Calculated properties

Crystal  Symmetry  Case  Method  Remark  a$_{iso}$(⁶⁷Zn) [MHz]  ⁶⁷Zn dipolar hyperfine coupling T (A∥ = a$_{iso}$ + 2T) [MHz]
wurtzite ZnO  P63mc  Rh on Zn's site, charge 0, spin 3/2, about C3v symmetry, nucleus: Zn with 4 O at 1.96 to 1.98 Å, 3.24 Å from the atom with the most spin, mean of 3 alike  r2SCAN on HSE06 geometries  the isotropic part lacks core polarization  -1.08  -0.15